{"formula": "SrPtB", "sg": "P213, #198", "xc": "r2SCAN meta-GGA", "theoretical density [g/cm³]": 8.74, "energy of cohesion [eV per atom]": 5.13, "density of states at the Fermi level [per eV per atom]": 0.64}
{"formula": "K2Li3InTe4", "sg": "P42/nnm", "case": "element: K", "xc": "a learned potential, harmonic, on a structure that the potential relaxed and DFT didn't", "minimum optical mode frequency at Γ from a machine-learning force field (MLFF, imaginary modes negative) [cm-1]": 17, "ω_max(Γ) (MLIP, no LO-TO splitting) [cm-1]": 358, "MLIP-predicted frequency of the softest cell-doubling mode (negative for an unstable mode) [cm-1]": 9, "imaginary soft-mode frequency from an ML potential (most negative value, 0 if none) [cm-1]": 0, "upper limit of the phonon spectrum predicted by an ML potential [cm-1]": 359, "average phonon frequency from a machine-learning interatomic potential [cm-1]": 151}